{"formula": "reaction NiCp2(g) + 25 O3(g) → Ni(s) + 10 CO2(g) + 25 O2(g) + 5 H2O(g)", "xc": "ωB97M-V with measured sublimation enthalpies", "remark": "this method missed its lab check", "reaction enthalpy at 298 K [eV]": -102.96}
{"formula": "reaction W(CH3)6(g) + 3 chd(g) → W(s) + 3 C6H6(g) + 6 CH4(g)", "case": "chd: 1,3-cyclohexadiene", "xc": "ωB97M-V with measured sublimation enthalpies", "remark": "this method missed its lab check", "reaction enthalpy at 298 K [eV]": -8.32}
{"formula": "reaction MoCp2Cl2(g) + 6 H2(g) → Mo(s) + 5 C2H4(g) + 2 HCl(g)", "xc": "ωB97M(2) with measured sublimation enthalpies", "remark": "the same calculation in ωB97M-V missed its lab check", "reaction enthalpy at 298 K [eV]": 1.14}